Calculated properties

Interstitial S at the prismatic ⟨a⟩ edge dislocation in Ru [P63/mmc] (Burgers vector 1/3⟨11-20⟩, line along [0001], glide plane (1-100), one defect per 8.5 Å of line) was studied in GGA-PBEsol, where its nearest-neighbor distance of S at the dislocation core equals 2.18 angstrom, its Löwdin Q(S), core site equals 0.19 e, its lowest-energy site to core center distance equals 1.7 angstrom and its excess Voronoi volume of the lowest-energy site, evaluated in the undecorated dislocation core equals 8.8 %.